[r2SCAN+rVV10] triclinic C₇H₇NO₃S (P1̄): E_f = -0.1 eV/atom